Calculated properties

intermetallic ScHfZn2 (P4/mmm, tetragonal), neutral antisite scandium on the zinc sublattice, 32 atoms per supercell / HSE06 / density of states within about 0.4 eV of the Fermi level: 0.578 states/eV per atom
InGeTe3 (P-31m, trigonal), isolated sheet, number of layers: 4 / r2SCAN (remark: doubtful) / electron effective mass: 0.46 m_e
sodium molybdenum fluoride (Na2MoF6) (P-31m, trigonal) / TM / magnetic moment: 0.2 μB/atom
Pb5MgTeSe3S2 (I4mm, tetragonal) / HSE06 / volume: 28 Å³/atom
intermetallic Cu10Sn3 (P63/m, hexagonal), lithium dopant on a copper site (site 1 of 4), substitution level 1/20 / LDA / density of states within about 0.4 eV of the Fermi level: 0.215 states/eV per atom
WMo2S5Te (P3m1, trigonal), arsenic dopant on a tellurium site, substitution level 1/7 / HSE06 / calculated widest gap near the Fermi level: 0.247 eV / calculated gap between filled and empty levels: 0.000 eV
BaCaZn2Ge2 (P-3m1) / PBEsol (remark: without LO-TO splitting) / highest zone-center phonon: 218 cm-1
pyrite-type SnO2 (Pa-3), Mn substituting for Sn, 1 in 16 / HSE06 / lattice constant a: 5.062 Å / mean distance from the doped site to its 6 nearest neighbours: 1.946 Å / change in volume per atom: -1.475 %